Calculated properties

Compound	Symmetry	Case	Method	Shortest Rh–F separation, defect charge -1 [angstrom]	Displacement of Rh from the lattice site in charge state -1 [angstrom]	Shortest Rh–F separation, defect charge -2 [angstrom]	Displacement of Rh from the lattice site in charge state -2 [angstrom]	Shortest Rh–F separation, defect charge -3 [angstrom]	Displacement of Rh from the lattice site in charge state -3 [angstrom]
CaF2	Fm-3m	Rh on Ca's site	HSE06 hybrid DFT	2.43	0.00	2.26	1.26	2.06	1.29